TlSe-type In$_{0.5}$Ga$_{0.5}$Se; r2SCAN+D3(BJ)-ATM; volume 25.3 Å³ per atom